Simulation summary

Crystal  Symmetry  Theory  Result
BaGdSi4N7  P63mc  r²SCAN  quadrupole coupling size (Gd) 106 MHz; highest NQR line (Gd) 53.2 MHz
La3Rh2Pd2Sn4  Immm  r²SCAN  interband ε2 (3 eV) 11; interband ε2 (5 eV) 7.3